| Compound | Space group | Functional | Result |
|---|---|---|---|
| YGeS3 | P21/c | DFT-r2SCAN | average Y Bader charge 2.07 e; average Ge Bader charge 1.05 e; average S Bader charge -1.04 e |
| C8H8CuN14O4 | P21/c | r²SCAN+rVV10 | average Cu Bader charge 1.21 e; average C Bader charge 1.25 e; average O Bader charge -1.24 e; average N Bader charge -0.66 e; average H Bader charge 0.39 e |
| Sc5Ge2Se2 | Cmce | DFT-r2SCAN | average Sc Bader charge 1.43 e; average Ge Bader charge -1.99 e; average Se Bader charge -1.60 e |
| La2YP2 | P4/mbm | r²SCAN+rVV10 | average La Bader charge 1.34 e; average Y Bader charge 0.99 e; average P Bader charge -1.83 e |
| LaMg5Ag2 | Immm | DFT-r2SCAN | average La Bader charge 1.40 e; average Mg Bader charge 1.01 e; average Ag Bader charge -3.24 e |
| Ca3Ag9In2 | Immm | DFT-r2SCAN | average Ca Bader charge 1.44 e; average Ag Bader charge -0.50 e; average In Bader charge 0.09 e |
| Sr3In2O6 | I4/mmm | DFT-r2SCAN | average Sr Bader charge 1.60 e; average In Bader charge 1.84 e; average O Bader charge -1.42 e |
| SrNi4P3 | P4/mmm | DFT-r2SCAN | average Sr Bader charge 1.43 e; average Ni Bader charge 0.16 e; average P Bader charge -0.69 e |
| Ca3Cu4Zn4 | I-43m | DFT-r2SCAN | average Ca Bader charge 1.37 e; average Cu Bader charge -0.54 e; average Zn Bader charge -0.49 e |
| C4N5S3Cl3 | P21/m | r²SCAN+rVV10 | average C Bader charge 0.99 e; average N Bader charge -1.33 e; average S Bader charge 1.12 e; average Cl Bader charge -0.22 e |
| P2Se7 | P-1 | r²SCAN+rVV10 | average P Bader charge 0.48 e; average Se Bader charge -0.14 e |
| Hf4Ru3Cu | Pmmm | DFT-r2SCAN | average Hf Bader charge 1.52 e; average Ru Bader charge -1.68 e; average Cu Bader charge -1.03 e |